First-principles data

## TiNbCo4Al2 [P-4m2]
r2SCAN results
density of states within about 0.4 eV of the Fermi level: 0.773 states/eV per atom

## Pb₂Cd₂SnSe₅ [No. 12], Hᵢ (q = 0), 30-atom cell, chemical potentials of the pure elements
vdW-DF3-opt2 results
remark: doubtful: it includes the strain energy of another functional's geometry
defect formation energy: 1.34 eV

## V₃W [No. 123], Mo_W, 1/8 substitution
r2SCAN results
density of states within about 0.4 eV of the Fermi level: 1.302 states/eV per atom

## Ba6Ga5O [R-3c], neutral Ga vacancy (4-fold site), 24-atom cell
r2SCAN results
mean outward shift of the defect site's first shell of neighbours: 0.003 Å
largest shift of a host atom: 0.124 Å

## GeP, P_Ge (q = 0) in a sheet, 48-site supercell, μ_P at the P-rich limit
MACE-MPA-0 (machine-learned potential) results
defect formation energy: 0.37 eV

## ZnCrAlS₄ [No. 74], Ga_Al, 1/4 substitution
HISS results
computed widest gap near the Fermi level: 2.706 eV
computed gap between filled and empty levels: 2.706 eV
net spin moment of the cell: 12 μB
largest spin moment on one atom: 2.972 μB

## (112̄0)-oriented Cs₃K₂AuAs₂ surface [No. 166], 11.9 Å slab
N12 results
electron affinity: 1.60 eV

## (001)-oriented Ni₈ZnSi₂ surface [No. 71], 5.3 Å slab
r2SCAN results
surface energy: 2.33 J/m2

## NaH₄AsO₅ [No. 11], Mo_As, 1/4 substitution
r2SCAN results
net spin moment of the cell: 1 μB
largest spin moment on one atom: 0.485 μB

## Li2Cu2TiS4 [I-42m]
r2SCAN results
hole mass (harmonic mean over directions): 0.926 m_e

## (101̄0)-oriented MoNiAs surface [No. 189], 20.6 Å slab
LDA results
work function: 4.45 eV

## Ag₄Ga₄Se₃S₅ [No. 1]
HSE06 results
mean electron mass: 0.16 m_e